{"compound": "low-density a-InGaZnO4 (ρ = 4.75 g/cm³)", "system": "In atom (bonded to 5 O; 3.10 Å from the defect) at interstitial H (charge -1; as H on metal; nearest metals Zn at 1.6 Å, In at 2.5 Å, Zn at 2.7 Å, Zn at 3.0 Å and In at 3.1 Å)", "method": "DFT (r2SCAN)", "remark": "not checked against measurements; a learned potential made the glass; usually not the lowest form at this charge; includes a lasting rearrangement of the glass; without the cell's charged background, about 0.2 eV higher per unit of positive charge; with the core hole its sign may differ", "initial-state In 1s binding-energy shift (relative to its element's mean in the defect-free film) [eV]": 0.28, "initial-state In 1s binding-energy shift (relative to the same atom without the defect) [eV]": 0.10}
{"compound": "amorphous In-Zn-O with In:Zn = 1:1", "system": "In atom (bonded to 6 O; 2.73 Å from the defect) at interstitial H (charge +1; as a hydroxyl; nearest metals In at 2.6 Å, Zn at 2.6 Å, In at 2.7 Å, In at 2.9 Å and In at 3.0 Å)", "method": "DFT (r2SCAN)", "remark": "not checked against measurements; a learned potential made the glass; includes a lasting rearrangement of the glass; without the cell's charged background, about 0.2 eV higher per unit of positive charge; with the core hole its sign may differ", "initial-state In 1s binding-energy shift (relative to its element's mean in the defect-free film) [eV]": 0.15, "initial-state In 1s binding-energy shift (relative to the same atom without the defect) [eV]": 0.19}
{"compound": "amorphous In-Ga-Zn oxide (In:Ga:Zn = 2:1:1)", "system": "In atom (bonded to 6 O; 3.91 Å from the defect) at an O vacancy holding one H (charge -1; as H on metal; the missing O was bonded to 2 In and 1 Ga; nearest metals In at 1.9 Å, Ga at 2.1 Å, In at 2.3 Å, Zn at 2.7 Å and Zn at 3.2 Å)", "method": "DFT (r2SCAN)", "remark": "not checked against measurements; a learned potential made the glass; it may ionize in a larger cell; metals trap two of the electrons, and in HSE06 such forms are almost never as stable as charge +1; without the cell's charged background, about 0.2 eV higher per unit of positive charge; with the core hole its sign may differ", "initial-state In 1s binding-energy shift (relative to its element's mean in the defect-free film) [eV]": 0.33, "initial-state In 1s binding-energy shift (relative to the same atom without the defect) [eV]": 0.08}
{"compound": "amorphous In-Zn oxide (In:Zn = 5:1)", "system": "In atom (bonded to 6 O; 3.98 Å from the defect) at an O vacancy (charge +2; the missing O was bonded to 4 In; nearest metals In at 2.1 Å, In at 2.2 Å, In at 2.4 Å, In at 2.8 Å and In at 3.6 Å)", "method": "DFT (r2SCAN)", "remark": "not checked against measurements; a learned potential made the glass; without the cell's charged background, about 0.2 eV higher per unit of positive charge; with the core hole its sign may differ", "initial-state In 1s binding-energy shift (relative to its element's mean in the defect-free film) [eV]": -0.19, "initial-state In 1s binding-energy shift (relative to the same atom without the defect) [eV]": -0.13}